Calculated properties

As3 Be2 P1 Sn2 (space group C2, No. 5) by r2SCAN meta-GGA -> calculated band gap 0.99 eV